Calculated properties

[r²SCAN] monoclinic Sn4Pb2S4TeSe in Cm, #8: formation energy = -0.45 eV/atom